First-principles data

α-quartz SiO2, Zn substitutional on Si (Zn_Si), in its lowest form at each charge by HSE06 (remark: depends on the cell's size; it may have changed its form; not checked against measurements) → change in defect formation energy at +1.5% volumetric strain under hydrostatic deformation, charge state 0 -95 meV
zinc blende SiGe, vacancy–vacancy defect pair (V_Ge–V_Si), an ordered alloy, in its lowest form at each charge by HSE06 (remark: the spin is unsure; a charge isn't stable at this strain; not checked against measurements) → ΔE^f (q = -3, E_F = E_v, hydrostatic, ΔV/V_0 = +1.5%) 262 meV, E_f(ε) − E_f(0) for charge state q = -3 with E_F at the VBM, biaxial strain ε = +2% in the (001) plane, most favorable orientation -306 meV, ΔE_form (+1% strain, uniaxial stress ∥ [110], q = -3, E_F at VBM, most stable orientation) -67 meV
anatase TiO2, Mn substitutional on Ti (Mn_Ti), in its lowest form at each charge by HSE06 (remark: an unsure charge correction; the supercell may bias an open shell's anisotropy; not checked against measurements) → ΔE^f (q = -2, E_F = E_v, hydrostatic, ΔV/V_0 = +1.5%) -151 meV, ΔE_form (+2% biaxial strain, (001) plane, q = -2, E_F at VBM) -362 meV, formation energy change ΔE_form at the VBM for defect charge -2 (uniaxial stress ∥ [100], +1% strain) -66 meV